Simulation summary

We ran r2SCAN on Ge$_{3}$C$_{5}$ (space group #1) (remark: without LO-TO splitting) and found that its highest phonon wavenumber at q = 0 (without LO–TO splitting) is 1399 cm⁻¹.
When KNa2TlCl4 (space group P2/m) is calculated with PET-OMat-S+D3(BJ) (machine-learned potential), the E$_{f}$ is -1.88 eV/atom.
When Zr$_{2}$SSe$_{2}$Te (space group #6) (ε_[001] = +2.4%, uniaxial) is calculated with r²SCAN+D3(BJ), the distance from selenium to the furthest atom in its first coordination sphere is 2.712 Å and the average Poisson strain is -0.468 %.
When La6LuScO2 (space group Fm-3m) (+0.5% biaxial strain in the (001) plane) is calculated with PBEsol, the softest optical mode frequency at q = 0 (negative if unstable) is 48.44 cm⁻¹.